Computed values

- InGaO3 in R3c, No. 161, neutral point defect In(Ga), 40-atom cell: DFT-PBEsol average outward movement of the atoms coordinating the defect site 0.116 Å, maximum host-atom displacement 0.148 Å
- CuPt-ordered Ga0.5Al0.5As, neutral point defect As(Ga), 28-atom cell: DFT-PBE average outward movement of the atoms coordinating the defect site 0.124 Å, maximum host-atom displacement 0.163 Å
- EuSn3 in P4/mmm, No. 123, neutral point defect V(Sn) (site 2 of 2), 32-atom cell: DFT-PBEsol average outward movement of the atoms coordinating the defect site -0.033 Å, maximum host-atom displacement 0.067 Å
- ordered W0.25Mo0.75Te2 in Pmm2, No. 25, neutral point defect V(Mo) (site 2 of 3), 24-atom cell: rev-vdW-DF2 average outward movement of the atoms coordinating the defect site -0.074 Å, maximum host-atom displacement 0.124 Å
- ZrRuO4 in Cmmm, No. 65, neutral point defect V(Zr), 24-atom cell: DFT-PBE average outward movement of the atoms coordinating the defect site 0.203 Å, maximum host-atom displacement 0.273 Å
- ordered Sn0.0625Ge0.5625Si0.375 in P3m1, No. 156, neutral point defect V(Ge) (site 8 of 9), 48-atom cell: DFT-PBE average outward movement of the atoms coordinating the defect site -0.423 Å, maximum host-atom displacement 0.669 Å
- CoNiSi4 in R-3m, No. 166, neutral point defect Co(Si) (10-fold site), 24-atom cell: DFT-PBEsol average outward movement of the atoms coordinating the defect site -0.011 Å, maximum host-atom displacement 0.042 Å
- Nb5Te4 in I4/m, neutral Te vacancy, 27-atom cell: DFT-PBEsol average outward movement of the atoms coordinating the defect site -0.037 Å, maximum host-atom displacement 0.136 Å
- NaH2As3O9 in P-1, No. 2, neutral point defect V(O) (site 4 of 9), 30-atom cell: DFT-PBEsol average outward movement of the atoms coordinating the defect site -0.248 Å, maximum host-atom displacement 0.456 Å
- Pb3SSe2 in Immm, neutral Se vacancy, 30-atom cell: DFT-PBE average outward movement of the atoms coordinating the defect site -0.073 Å, maximum host-atom displacement 0.116 Å
- AuCuAl4 in I422, No. 97, neutral point defect Cu(Al), 24-atom cell: DFT-PBEsol average outward movement of the atoms coordinating the defect site 0.008 Å, maximum host-atom displacement 0.170 Å
- ordered AlAs0.8Sb0.2 in I-4m2, No. 119, neutral point defect V(As) (site 2 of 2), 30-atom cell: DFT-PBEsol average outward movement of the atoms coordinating the defect site -0.276 Å, maximum host-atom displacement 0.336 Å
- GaAlNAs in P3m1, No. 156, neutral point defect V(As) (next to 1 Al and 3 Ga), 32-atom cell: DFT-PBE average outward movement of the atoms coordinating the defect site -0.370 Å, maximum host-atom displacement 0.424 Å
- Mo2S2SeTe in P3m1, neutral Se vacancy, 24-atom cell: PBE+D3(BJ) average outward movement of the atoms coordinating the defect site -0.032 Å, maximum host-atom displacement 0.045 Å
- RhCoPtAl3 in P4mm, neutral Al vacancy (next to 4 Pt and 4 Rh), 24-atom cell: DFT-PBE average outward movement of the atoms coordinating the defect site -0.012 Å, maximum host-atom displacement 0.069 Å
- Sc5InN6 in Cmmm, No. 65, neutral point defect V(Sc) (site 3 of 3), 24-atom cell: DFT-PBE average outward movement of the atoms coordinating the defect site 0.139 Å, maximum host-atom displacement 0.160 Å
- L12 Pd3Au in Pm-3m, No. 221, neutral point defect V(Pd), 32-atom cell: DFT (r2SCAN) average outward movement of the atoms coordinating the defect site -0.042 Å, maximum host-atom displacement 0.062 Å
- La5YO9 in R3, No. 146, neutral point defect V(O) (site 5 of 5), 30-atom cell: DFT-PBEsol average outward movement of the atoms coordinating the defect site 0.064 Å, maximum host-atom displacement 0.162 Å
- Ag3Cu5O4 in P2/m, No. 10, neutral point defect V(Ag) (site 2 of 3), 24-atom cell: DFT-PBE average outward movement of the atoms coordinating the defect site -0.182 Å, maximum host-atom displacement 0.184 Å
- ordered Ga0.5Al0.5As0.5Sb0.5 in R3m, No. 160, neutral point defect V(Al), 28-atom cell: DFT-PBEsol average outward movement of the atoms coordinating the defect site -0.400 Å, maximum host-atom displacement 0.451 Å
- Sc3InN4 in I4/mmm, neutral In-on-Sc antisite (site 1 of 2), 40-atom cell: DFT (r2SCAN) average outward movement of the atoms coordinating the defect site 0.053 Å, maximum host-atom displacement 0.065 Å
- Ti7WC4 in R3m, neutral C vacancy (next to 5 Ti and 1 W), 24-atom cell: DFT (r2SCAN) average outward movement of the atoms coordinating the defect site 0.013 Å, maximum host-atom displacement 0.114 Å
- Ge4N4OS in Cm, No. 8, neutral point defect V(N) (site 2 of 2), 30-atom cell: DFT (LDA) average outward movement of the atoms coordinating the defect site -0.110 Å, maximum host-atom displacement 0.314 Å
- Ti4H5 in P-42m, No. 111, neutral point defect V(Ti), 36-atom cell: DFT-PBE average outward movement of the atoms coordinating the defect site -0.129 Å, maximum host-atom displacement 0.236 Å